Mg₂Ni₃Ge (P6₃/mmc, hexagonal) by r2SCAN -> permittivity at 633 nm (ε1) -9.3, permittivity at 633 nm (ε2) 14
CaLaPd5Si2 (P4/mmm) by r2SCAN -> permittivity at 633 nm (ε1) -3.6, permittivity at 633 nm (ε2) 19
Pd₄Cu₃Te (Fmmm, orthorhombic) by r2SCAN -> permittivity at 633 nm (ε1) -7.5, permittivity at 633 nm (ε2) 21
Sc₈As₃PSe₃ (R-3m, rhombohedral) by r2SCAN -> permittivity at 633 nm (ε1) 2.7, permittivity at 633 nm (ε2) 4.8